First-principles data

Crystal  Method  Remark  Result
amorphous Sb25As14Se61  r2SCAN+rVV10  a learned potential made the glass  mean Born charge (As) 1.92 e; mean Born charge (Sb) 3.19 e; mean Born charge (Se) -1.76 e
amorphous (SiO$_2$)$_{0.693}$(Y$_2$O$_3$)$_{0.196}$(La$_2$O$_3$)$_{0.111}$  r2SCAN+rVV10  a learned potential made the glass  mean Born charge (La) 3.97 e; mean Born charge (O) -1.96 e; mean Born charge (Si) 3.16 e; mean Born charge (Y) 3.69 e
amorphous Ta31Ti31Bi17Te21 oxide  r2SCAN+rVV10  a learned potential made the glass  mean Born charge (Bi) 4.55 e; mean Born charge (O) -2.54 e; mean Born charge (Ta) 6.24 e; mean Born charge (Te) 4.43 e; mean Born charge (Ti) 5.07 e
amorphous (SiO$_2$)$_{0.701}$(K$_2$O)$_{0.195}$(P$_2$O$_5$)$_{0.104}$  r2SCAN+rVV10  a learned potential made the glass  mean Born charge (K) 1.18 e; mean Born charge (O) -1.55 e; mean Born charge (P) 3.22 e; mean Born charge (Si) 3.08 e